Computed values

Task: estimate the PBE result for ordered Na<sub>0.4</sub>Li<sub>0.6</sub>F (I4/mmm).
Answer: average electron effective mass 0.75 m_e

Q: What does r²SCAN give for LuO<sub>8</sub>Ta<sub>2</sub>Y (P2) (-2.4% equibiaxial strain in (010))?
A: The average electron effective mass is 1.74 m_e.

Task: estimate the PBE result for GaN<sub>4</sub>Sc<sub>2</sub>Y (P4/mmm) (-1.5% equibiaxial strain in (001)) (remark: doubtful: the gap is so narrow that the bands may be inverted).
Answer: average electron effective mass 0.19 m_e

Task: estimate the r²SCAN result for ordered Hf<sub>0.75</sub>Ti<sub>0.25</sub>O<sub>2</sub> (I-42m) (under uniaxial strain of +2.4% in the [110] direction) (remark: doubtful).
Answer: average electron effective mass 2.75 m_e

Task: estimate the PBEsol result for C<sub>3</sub>O<sub>8</sub>Ti (C2) (remark: doubtful).
Answer: average electron effective mass 2.67 m_e

Task: estimate the LDA result for H<sub>2</sub>KO<sub>3</sub>PTe (Cm).
Answer: average electron effective mass 0.55 m_e

Q: What does r²SCAN give for a sheet of SnCdSe2 (+3% uniaxial strain along a shortest lattice vector)?
A: The average electron effective mass is 0.33 m_e.

Q: What does PBE give for a sheet of B<sub>2</sub>NP (remark: doubtful: the differences between the cells may be largely numerical noise or rounding)?
A: The average electron effective mass is 0.56 m_e.

Q: What does PBEsol give for Cs2Tl2Br3Cl3 (Fmm2) (+1.6% uniaxial strain along [010], other dimensions held)?
A: The average electron effective mass is 0.24 m_e.

Task: estimate the r²SCAN result for Cs2PdC2 (P-3m1) (remark: doubtful).
Answer: average electron effective mass 0.47 m_e

Task: estimate the PBE result for InN<sub>4</sub>ScY<sub>2</sub> (R-3m) (+1% equibiaxial strain in (10-10)) (remark: doubtful).
Answer: average electron effective mass 0.40 m_e

Task: estimate the r²SCAN+rVV10 result for Bi5Sb3Se12 (Pm) (+5.4% shear strain between [100] and [010]).
Answer: average electron effective mass 0.35 m_e